DFT results

Bis(ethylcyclopentadienyl)ruthenium adsorbed on a full inhibitor layer of 1,2,4-triazole (bound by triazole + NH2* → C2H2N3* + NH3; 3.4 per nm²) on amorphous Si3N4 with 4.3 NH2 and 4.3 NH per nm² (1.16 nm² cell) was studied in transition-state theory on optB88-vdW//r2SCAN+rVV10 (remark: not checked against measurements; one patch of a glass that a learned potential made; the slab has a lower form; with estimated vibrations), where its Arrhenius activation energy of molecular desorption (250 °C) equals 0.98 eV, its log10 of the rate constant of molecular desorption in s⁻¹ (150 °C) equals 6.6, its log10 of the rate constant of molecular desorption in s⁻¹ (250 °C) equals 8.8 and its log10 of the rate constant of molecular desorption in s⁻¹ (350 °C) equals 10.3.
the gas-phase reaction La(NEt2)3 + H2O → La(NEt2)2(OH) + HNEt2 was studied in ωB97M(2)//PBE0-D3(BJ) (remark: not checked against measurements), where its reaction enthalpy at 298 K equals -71.2 kJ/mol.
Within optB86b-vdW on r2SCAN geometries, Co diffusing by the vacancy mechanism in tetragonal TaTiN2 [I41/amd, No. 141] (ordered alloy, substitutional on the N site, paired with a N vacancy) (remark: the same calculation in r2SCAN missed its lab check; diffusion in real samples may be far faster) is found to have an activation energy of diffusion with equilibrium vacancies (against N2) of 4.50 eV.
Within transition-state theory on rev-vdW-DF2//r2SCAN+rVV10, the reaction SiH3Cl(g) → SiH3* + Cl* (dissociative adsorption) at two bonded surface atoms (bare Si and bare Si) on H/Si(110) surface, H-covered everywhere but the reaction site (A = 1.25 nm² per surface cell) (remark: r2SCAN+rVV10 missed its lab check on barriers) is found to have a log10 of the rate of crossing the barrier in s⁻¹ (from the gas at 1 Torr, per free site, 400 °C) of 2.7, a log10 of the rate of crossing the barrier in s⁻¹ (from the gas at 1 Torr, per free site, 600 °C) of 2.5, a log10 of the rate of crossing the barrier in s⁻¹ (from the gas at 1 Torr, per free site, 800 °C) of 2.4, a log10 of the rate of crossing the barrier in s⁻¹ (from the gas at 1 Torr, per free site, 1000 °C) of 2.4, a log10 of the rate constant of crossing the barrier in s⁻¹ (from the adsorbed state, 400 °C) of 10.6 and a log10 of the rate constant of crossing the barrier in s⁻¹ (from the adsorbed state, 600 °C) of 10.9.
A La-on-Hf substitution (LaHf) in ferroelectric orthorhombic HfO2 was studied in DD-RSH-CAM (remark: this method missed its lab check on levels), where its emission width at 300 K (electron capture at charge 0) equals 0.85 eV.
dissociation of adsorbed cyclo[C(CH2CH3)CH2CH2CH2CH2] into cyclo[C(CH2CH3)CH2CH2CH2CH]* and H* on Rh(111) was studied in harmonic transition-state theory on optB88-vdW//rev-vdW-DF2 (remark: the same calculation in rev-vdW-DF2 missed its lab check on barriers), where its log10 of the forward rate constant in s⁻¹ (200 °C) equals 10.3, its log10 of the forward rate constant in s⁻¹ (300 °C) equals 10.7, its log10 of the forward rate constant in s⁻¹ (400 °C) equals 11.0 and its log10 of the backward rate constant in s⁻¹ (300 °C, per site at unit coverages) equals 6.3.
WF6 adsorbed on a full inhibitor layer of bis(dimethylamino)dimethylsilane (bound by SiMe2(NMe2)2 → SiC4H12N* + C2H6N*; 1.1 per nm²) on clean TiN(100) surface (A = 1.78 nm² per cell) was studied in r2SCAN+rVV10 (remark: not checked against measurements), where its molecular adsorption energy (negative if bound) equals -3.47 eV.
Within transition-state theory on HSE06-D3(BJ)//r2SCAN+rVV10, the reaction W(CO)6 → W(CO)5* + CO at a full inhibitor layer of (dimethylamino)trimethylsilane (bound by SiMe3(NMe2) + H* → SiC3H9* + C2H7N; 2.8 per nm²) on amorphous SiO2 surface with an OH density of 4.1 nm⁻² (at a gas pressure of 10 Pa, in a 1.45 nm² simulation cell) (remark: not checked against measurements; an unconfirmed saddle; one patch of a glass that a learned potential made; the slab has a lower form; with estimated vibrations) is found to have a Arrhenius activation energy of the reaction from the adsorbed state (250 °C) of 2.22 eV, a log10 of the rate constant of the reaction from the adsorbed state in s⁻¹ (250 °C) of -9.3, a log10 of the reverse rate constant in s⁻¹ (250 °C) of 8.0 and a log10 of the reaction probability per collision (250 °C) of -20.7.
Within harmonic transition-state theory on r2SCAN+rVV10//rev-vdW-DF2, the reaction Ru(acac)2(CO)2* → Ru(acac)(CO)2* + acac* on Ru(10-15) (acac: acetylacetonate) (remark: the same calculation in rev-vdW-DF2 missed its lab check on barriers; DFT didn't follow the whole path) is found to have a log10 of the forward rate constant in s⁻¹ (200 °C) of 12.1, a log10 of the forward rate constant in s⁻¹ (300 °C) of 12.2, a log10 of the forward rate constant in s⁻¹ (400 °C) of 12.3, a log10 of the backward rate constant in s⁻¹ (300 °C, per site at unit coverages) of -14.6 and a log10 of the reaction probability per collision from the gas (300 °C) of 0.0.
gaseous Zr(SMe)3 (name: tris(methanethiolato)zirconium) was studied in ωB97M-V//ωB97X-D3(BJ) (remark: not checked against measurements), where its adiabatic ionization energy (the cation is rearranged) equals 6.30 eV.
the gas-phase reaction Ga(iPr-amd) + H2O → Ga(OH) + HiPr-amd (iPr-amd: N,N'-diisopropylacetamidinato) was studied in ωB97M-V//PBE0-D3(BJ) (remark: not checked against measurements; the saddle lies below the separated products; the reactants first form a complex; the barrier from the reactants' complex may be much higher), where its activation enthalpy at 298 K (one step, from separated reactants) equals -18.3 kJ/mol, its Gibbs energy of activation at 298 K and 1 bar (one step, from separated reactants) equals 35 kJ/mol, its Gibbs energy of activation at 500 K and 1 bar (one step, from separated reactants) equals 70 kJ/mol and its Gibbs energy of activation at 700 K and 1 bar (one step, from separated reactants) equals 104 kJ/mol.
Within PW6B95-D3(BJ)//ωB97X-D3(BJ), the gas-phase ligand-exchange reaction Ta(CH3)3Cl2 + SiH2Cl2 → Ta(CH3)2Cl3 + SiH2ClCH3 (remark: not checked against measurements) is found to have an activation enthalpy at 298 K (from separated reactants, singlet path) of 124.3 kJ/mol.
The band of the bend of OH bonded to two Al (mixed with the bend of OH bonded to two Al and Hf; the lower in wavenumber of 2 such; one mode per cell) at the reacting site after the step O-H* + HfCl4 → O-HfCl3* + HCl on hydroxylated α-Al2O3(0001) slab bearing 15.3 bridging OH per square nanometer of surface (in-plane cell area of 1.4 nm²) was studied in r2SCAN+rVV10 (remark: such values missed their lab check in r2SCAN+rVV10; the product may have lower forms), where its harmonic wavenumber equals 852 cm-1.
Within scalar-relativistic r2SCAN, the Cr + I system (two neutral atoms in free space) (pair energy minus the sum of the isolated-atom energies, lowest state found) (remark: not checked against measurements) is found to have an interaction energy (2.2 Å apart) of -2.108 eV.
Within harmonic transition-state theory on RPBE//rev-vdW-DF2, the reaction PF2* → PF* + F* on Mo(110) is found to have a log10 of the forward rate constant in s⁻¹ (200 °C) of 11.5, a log10 of the forward rate constant in s⁻¹ (300 °C) of 11.7, a log10 of the forward rate constant in s⁻¹ (400 °C) of 11.8 and a log10 of the backward rate constant in s⁻¹ (300 °C, per site at unit coverages) of 1.7.
the reaction CH3N* → CH3* + N* on Ru/Si-terminated CsCl-type RuSi(110) was studied in rev-vdW-DF2, where its C-N distance in the transition state (breaking bond) equals 2.00 Å, its magnitude of the transition state's imaginary frequency (rigid slab) equals 566 cm-1, its net Bader charge on the adsorbate in the transition state equals -1.20 e and its zero-point correction to the forward barrier equals -0.11 eV.
Within PBEsol on HSE06 geometries, a vacancy of Sn in rutile SnO2 [P42/mnm] (charge -2, spin 1, about Ci symmetry, nucleus: Sn with 6 O at 1.93 to 2.12 Å, 2.1 Å from the atom with the most spin, mean of 2 alike) (remark: this charge is never the stable one) is found to have a net spin on the atom (in its Voronoi cell) of -0.006 electrons.
the gas-phase ion-pair formation e⁻ + Mo(iPr)F5 → Mo(iPr)F4⁺ (as loosely held pieces) + F⁻ + e⁻ was studied in PBE0-D3(BJ)//ωB97X-D3(BJ) (remark: not checked against measurements; a ground state's spin is unsure; DFT may falsely share the charge between the ion's pieces), where its thermochemical threshold energy at 0 K equals 8.68 eV.
an Ir adatom on a pseudomorphic monolayer of Rh on Ir(111) was studied in RPBE (remark: the same calculation in r2SCAN+rVV10 missed its lab check on metal adatoms; the added element's arrangement is assumed), where its adsorption energy from the free atom (negative if bound) equals -4.384 eV.
A Co atom (in C10H9Co2O4; bonded to 4 C and Co, and to 2 Al and 2 Ru of the surface) of reacted dicobalt hexacarbonyl tert-butylacetylene (split into C10H9Co2O4 (on Al and Ru), 2 × CO (on Ru) and H (on Ru)) on clean RuAl(110) surface (surface concentration Γ = 1.00 nm⁻²) was studied in RPBE ΔSCF on r2SCAN+rVV10 geometries (remark: not checked against measurements; other products may be lower; less sure for a transition metal in a compound), where its core-level Co 2p3/2 binding-energy shift (relative to Co bonded to 5 C and Co in gaseous CCTBA, after adding the adsorbate-free surface's work function) equals -3.10 eV.
The reaction Si-C + NH3 → Si-NH2 + H-C of one molecule with one Si-C bond in non-crystalline SiBCN with 8 atom % H (represented by Si28B24N54C8H10) (single site chosen for a low-energy transition state: bond length 1.93 Å, Si under attack with 3 N and 1 C neighbors, departing C with 2 B and 2 Si neighbors and angles to the bond of 95°, 112° and 129°) was studied in r2SCAN+rVV10 (remark: barely checked against measurements; the glass is a bond-switching model; this glass's gap and easiest reactions may be those of defects; probably about 0.2 eV too low, to judge by coupled cluster on molecules), where its transition-state energy (relative to the free gas and the empty glass) equals 0.40 eV and its activation barrier (from the molecule's lowest state beside the bond) equals 1.22 eV.
Within r²SCAN, one impact of a neutral 15 eV He atom on clean W(100) surface (incident along the normal, on a line that passes 0.55 Å from W at the top and 1.49 Å from W 1.5 Å below the top, slab at 0 K, at the moment of the greatest force on the projectile) (remark: not checked against measurements; one trajectory, not a mean) is found to have a potential energy (relative to the slab at rest and the projectile far away) of 11.92 eV.
a shorted ferroelectric capacitor with P4mm BaTiO3(001) meeting the terminal Ru plane of RuAl(001) at both interfaces (16 cation planes thick, ending in TiO2 below and BaO above, CsCl-type RuAl strained to fit the film, abrupt single-domain model, polarized away from the top interface) was studied in r2SCAN+rVV10 (remark: the same calculation in HSE06 missed its lab check; the electrode is strained by up to 5.9%; carriers spilled into the film in r2SCAN+rVV10, so barriers and fields reflect a pinned band edge, not the interface), where its electron barrier (interface that the polarization points away from) equals -0.11 eV, its electron barrier (interface that the polarization points toward) equals -0.04 eV, its hole barrier (interface that the polarization points away from) equals 2.34 eV and its hole barrier (interface that the polarization points toward) equals 2.27 eV.
Within PBEsol + a Boltzmann size-effect model, hexagonal MoP [P-6m2, No. 187] (grain-boundary-free, perfectly rough surfaces (p = 0), orientationally averaged) (remark: not checked against measurements; its bulk resistivity comes from a calculation that missed its lab check) is found to have a square-wire resistivity at 295 K (5 nm wide) of 32.3 μΩ cm, a square-wire resistivity at 295 K (10 nm wide) of 21.1 μΩ cm, a square-wire resistivity at 295 K (20 nm wide) of 15.4 μΩ cm and a square-wire resistivity at 295 K (50 nm wide) of 12.1 μΩ cm.